{"compound": "TaMoMn4", "space_group": "F-43m", "method": "r2SCAN", "net magnetization [Bohr magnetons per atom]": 0.00}